Simulation summary

| Crystal | Space group | Functional | Calculated band gap [eV] |
|---|---|---|---|
| SrCaSn₂Te₂S₂ | P2/m | DD-PBE0 | 1.44 |
| HfSe₂BrCl | P1 | rVV10 | 1.33 |